When La2IrAg [P21/m] is calculated with r2SCAN+rVV10 (remark: doubtful: it includes the strain energy of another functional's geometry), the heat of formation is -0.61 eV per atom.

We ran revTPSS on HfY2P3 [I4/mmm] and found that its heat of formation is -1.56 eV per atom.

We ran PBEsol on CdAg5Sr [I-4m2] and found that its heat of formation is -0.17 eV per atom.

When half-Heusler RhHfAs [F-43m] is calculated with LDA, the heat of formation is -0.99 eV per atom.

We ran HSE06 on MoMgO4 [C2/c] and found that its heat of formation is -2.21 eV per atom. In experiments on MoMgO4 (C2/m), the formation enthalpy is -329.9 kcal/mol (298 K).

When ZnRu4La2Ge3 [P-4m2] is calculated with r2SCAN, the heat of formation is -0.54 eV per atom.

We ran r2SCAN on Ta3C2S [P63/mmc] and found that its heat of formation is -0.78 eV per atom.

When Ga2AsPS6Se2 [P1] is calculated with PET-OMAD-S (machine-learned potential), the heat of formation is -0.31 eV per atom.

When Ga3BP4 [P-4m2] is calculated with PBEsol, the heat of formation is -0.25 eV per atom.

We ran SevenNet-0 (machine-learned potential) on In2ZnLaAg [I4mm] and found that its heat of formation is -0.37 eV per atom.

When PtZrGe [F-43m] is calculated with LDA, the heat of formation is -1.03 eV per atom.

We ran r2SCAN+rVV10 on Zr3TiO8 [I-42m] and found that its heat of formation is -3.69 eV per atom.

We ran HSE06 on WZn2MgN4 [I-42m] (remark: doubtful: it includes the strain energy of another functional's geometry) and found that its heat of formation is -0.51 eV per atom.

We ran PBEsol on CaBa3 [Fm-3m] and found that its heat of formation is 0.02 eV per atom.

When Ag4CaP2 [R-3m] is calculated with r2SCAN+SOC, the heat of formation is -0.31 eV per atom.

When Zr4Lu [I4/m] is calculated with PBEsol, the heat of formation is 0.06 eV per atom.

We ran r2SCAN on CdZnFr2I6 [P-3m1] and found that its heat of formation is -1.25 eV per atom.

When C2CdN2S2 [P21/c] is calculated with r2SCAN+D3(BJ), the heat of formation is 0.05 eV per atom. As measured, C2CdN2S2 (phase not stated) has a formation enthalpy of 12.43 kcal/mol (298 K).

We ran PBEsol on GaIn3La4 [R-3m] and found that its heat of formation is -0.53 eV per atom.

When Ag2CuCa3 [P4/mmm] is calculated with PBEsol, the heat of formation is -0.19 eV per atom.

When SrIn2P2 [R-3m] is calculated with r2SCAN, the heat of formation is -0.78 eV per atom.

We ran PET-OMat-S (machine-learned potential) on In2B2N2SbAs [Cm] and found that its heat of formation is 0.05 eV per atom.

When Mg2SiTe4 [I-42m] is calculated with PBEsol+SOC (remark: doubtful: it includes the strain energy of another functional's geometry), the heat of formation is -0.43 eV per atom.

When Cu3AsS4 [P-43m] is calculated with SCAN (remark: doubtful: it includes the strain energy of another functional's geometry), the heat of formation is -0.29 eV per atom. Measurements on Cu3AsS4 (enargite, Pmn21) find a formation enthalpy of -179 kJ/mol, or -0.2319 eV/atom (298.15 K).

When Al2InScN4 [P2/m] is calculated with TM, the heat of formation is -1.04 eV per atom.

When Al2Ga3InN6 [Cm] is calculated with PBEsol+D3 (remark: doubtful: it includes the strain energy of another functional's geometry), the heat of formation is -0.95 eV per atom.

We ran HSE06 on RuTa3 [Pm-3n] (remark: doubtful: it includes the strain energy of another functional's geometry) and found that its heat of formation is -0.36 eV per atom.

When NiZr3 [P4/mmm] is calculated with r2SCAN, the heat of formation is -0.18 eV per atom.

We ran r2SCAN+D3(BJ) on BiAuKCs [Ama2] (remark: doubtful: it includes the strain energy of another functional's geometry) and found that its heat of formation is -0.51 eV per atom.

When Cu2CdSnS2Se2 [Fmm2] is calculated with HSE06, the heat of formation is -0.52 eV per atom.

We ran MACE-MPA-0 (machine-learned potential) on Zr6C2O [P-31m] and found that its heat of formation is -1.05 eV per atom.

When AuK3Rb2O2Te [Pmm2] is calculated with r2SCAN+D4 (remark: doubtful: it includes the strain energy of another functional's geometry), the heat of formation is -1.18 eV per atom.